First-principles data

a free-standing (101) film of 6 cation layers cut from rutile (P42/mnm) GeO2, 2×1 cell, with 1 × (O replaced by 2 F) on each face per 46 Å² cell
functional: r2SCAN+rVV10
remark: the same calculation in HSE06 missed its lab check; the k-mesh can miss a band edge
ionisation energy (from the bulk band edge, mean of both faces): 9.28 eV

a free-standing (011) film of 8 cation layers cut from monoclinic (P21/c) Hf0.5Zr0.5O2, Hf and Zr in alternate planes, with 1 × (O added as a peroxide) on each face per 38 Å² cell
functional: HSE06 on r2SCAN+rVV10 geometries
remark: not checked against measurements; the k-mesh can miss a band edge
ionisation energy (face with the higher vacuum level): 7.94 eV
ionisation energy (face with the lower vacuum level): 7.77 eV
electron affinity (face with the higher vacuum level): 2.88 eV
electron affinity (face with the lower vacuum level): 2.71 eV
computed band gap (counting any surface states): 5.06 eV

free-standing (011) slab of nonpolar orthorhombic (Pbcn) HfO2 with 3 cation layers, indices based on a 4.9 × 5.7 × 5.2 Å unit cell, bare surfaces
functional: r2SCAN+rVV10
remark: not checked against measurements; it may have no barrier to the lower form; only metastable; the k-mesh can miss a band edge
ionisation energy (face with the higher vacuum level): 6.97 eV
ionisation energy (face with the lower vacuum level): 6.83 eV
electron affinity (face with the higher vacuum level): 3.29 eV
electron affinity (face with the lower vacuum level): 3.14 eV
computed band gap (counting any surface states): 3.68 eV

a free-standing (111) film of 6 cation layers cut from polar orthorhombic (Pca21) Hf0.5Zr0.5O2, polar axis c, Hf and Zr in alternate planes, 1×2 cell, with 2 × (OH⁻ added on the positive face and H⁺ added on the negative face), doped with 1 Si for Hf per 91 Å² cell, dopants in the outermost cation layer at the polarization's positive face
functional: r2SCAN+rVV10
remark: not checked against measurements; includes a lasting rearrangement of the host; sensitive to the arrangement of H; the k-mesh can miss a band edge
ionisation energy (polarization's positive face): 6.80 eV
ionisation energy (polarization's negative face): 6.24 eV
electron affinity (polarization's positive face): 2.45 eV
electron affinity (polarization's negative face): 1.89 eV
computed band gap (counting any surface states): 4.35 eV